formula  space group  functional  remark  E_f [eV atom⁻¹]
PtCoGeSi  P21/m, #11  MACE-MPA-0 (machine-learned potential)  -  -0.51
InGaAlSb3  P3m1, #156  SevenNet-l3i5 (machine-learned potential)  -  -0.13
MgSnZn2O4  P-42m, #111  TPSS  doubtful: it includes the strain energy of another functional's geometry  -1.57
ordered LiIn0.75Ga0.25Se2  R3m, #160  DFT (PBEsol)  doubtful: it includes the strain energy of another functional's geometry  -0.76
RuRhAl2  P4/mmm  vdW-DF-cx  -  -0.87
Pt2Bi  P4/nmm, #129  SevenNet-l3i5 (machine-learned potential)  doubtful: it relaxed to a cell whose proportions differ from the given one's by over 8%  -0.14
stannite Cu2MnSnS4  -  RPBE  doubtful: it includes the strain energy of another functional's geometry  -0.34
Co2NiSn6  P-3m1, #164  DFT (PBE)  -  -0.11
AuGaSe2  P3m1, #156  SevenNet-l3i5 (machine-learned potential)  -  -0.25
ordered W0.25Mo0.75S1.75Te0.25  P3m1, #156  MACE-MPA-0+D3(BJ) (machine-learned potential)  -  -0.86
InGaSbAs3  P3m1  DFT (PBE)  -  -0.02
TaWMoP3  P3m1, #156  PET-OMat-S (machine-learned potential)  -  -0.66
SnSi11  Cm, #8  MACE-MPA-0 (machine-learned potential)  -  0.05
ordered SnS1.75Se0.25  P3m1, #156  PBE+D3(BJ)  -  -0.50
zircon-type BTaO4  -  DFT (PBE)  doubtful: it includes the strain energy of another functional's geometry  -2.66
ZrVSi2  Pmn21  DFT-LDA  -  -0.69
HfCl  R-3m  MACE-MPA-0 (machine-learned potential)  doubtful: it includes the strain energy of another functional's geometry  -1.29
CoFeNi2  P4mm, #99  r2SCAN meta-GGA  -  -0.04
Cd4SbB3O10  Cm, #8  MACE-MPA-0 (machine-learned potential)  -  -1.83
Al4P3  R-3m, #166  rev-vdW-DF2  -  -0.33
NbW3O8  Cm, #8  r2SCAN meta-GGA  -  -2.08
Ni2CuSn  F-43m  r2SCAN+rVV10  doubtful: it includes the strain energy of another functional's geometry  -0.04
Tl2Li2SnS4  Ibam, #72  MACE-MPA-0 (machine-learned potential)  -  -0.73
MnFeTi4O8  F-43m, #216  DFT (PBE)  doubtful: it includes the strain energy of another functional's geometry  -2.41
Si3CGe2  Cm, #8  DFT (PBE)  doubtful: it includes the strain energy of another functional's geometry  0.28
SbGe2BiSe5  P3m1, #156  rev-vdW-DF2  -  -0.26
ordered Ga0.5Al0.5P0.5Sb0.5  Pmm2, #25  DFT (PBEsol)  -  -0.23
GaAlO3  Pm-3m, #221  MACE-MPA-0 (machine-learned potential)  -  -1.78
Ag3Ni3Sn2  Pm, #6  PET-OMat-S (machine-learned potential)  -  0.02
RbSmMnS3  Cmcm, #63  DFT (PBE)  -  -1.69
BaPbSn2O6  P4/mmm, #123  DFT (PBE)  doubtful: it includes the strain energy of another functional's geometry  -1.74
Hg2Sb2Te5  P-3m1  DFT-LDA  doubtful: it includes the strain energy of another functional's geometry  -0.11